DFT results

| Compound | Space group | System | Theory | Remark | Result |
|---|---|---|---|---|---|
| Li2TaNbO6 | R-3 | +0.8% biaxial strain in the (0001) plane | PBEsol | - | lattice constant a 5.203 Å; lattice constant c 13.64 Å; density 5.976 g/cm³; mean distance to the nearest neighbour 1.988 Å; shortest distance from Li to its first shell of neighbours 2.008 Å; longest distance from Li to its first shell of neighbours 2.008 Å |
| TiSi2C2Sn | P3m1 | - | LDA | - | magnetic moment 0.0 μB per atom |
| O3-lithium nickel oxide | - | -1.5% biaxial strain in the (0001) plane | PBE | - | strain normal to the (0001) plane 0.962 % |
| NiAs-type NiTe | P63/mmc | -1% uniaxial strain along [0001] | LDA | without LO-TO splitting | highest zone-center phonon 224 cm⁻¹ |
| Ni5Al3 | Cmmm | -3% biaxial strain in the (001) plane | EAM (force field) | - | energy relative to the unstrained cell 18.96 meV/atom; mean in-plane stress, positive in tension -9.249 GPa |
| MgCd2Zn2O5 | C2/m | - | PBE | - | formation energy -1.4 eV per atom |
| Sr2ZrTiO6 | Amm2 | started as Amm2 | r2SCAN | - | elastic Debye temperature 525.1 K |
| GeSi4C4Sn | Imm2 | +2% biaxial strain in the (001) plane | LDA | - | volume 13 Å³ per atom |
| Mg3ZnSe4 | P3m1 | - | LDA | - | density 3.854 g/cm³; mean distance to the nearest neighbour 2.494 Å; lattice constant a 4.098 Å; lattice constant c 13.45 Å; mean distance from the Se site to its 4 nearest neighbours 2.514 Å |
| As2SeS2 | - | sheet | PBE | - | hole mass (harmonic mean over directions) 0.867 m_e |
| InAlPAs | Pmm2 | at 1.5 GPa | HSE06@PBE | - | theoretical band gap 1.7 eV |
| Ge4C | I-4m2 | - | PBEsol | - | density of states within about 0.2 eV of the Fermi level 0.095 states/eV per atom |
| Sc2FeO3S | P-6m2 | spins ferromagnetic | MS2 | - | density of states within about 0.4 eV of the Fermi level 0.059 states/eV per atom; spin polarisation near the Fermi level -10.13 %; largest spin moment on one atom 3.601 μB |
| LuAP | R3c | - | WC | - | hole mass (harmonic mean over directions) 1.755 m_e |
| CsZn2Al2 | I4/mmm | - | LDA | without LO-TO splitting | highest zone-center phonon 238 cm⁻¹ |
| InGa3Al2N6 | Cm | +1% uniaxial strain along [100] | MACE-MPA-0 (machine-learned potential) | - | energy relative to the unstrained cell 0.936 meV/atom; uniaxial stress, positive in tension 2.501 GPa |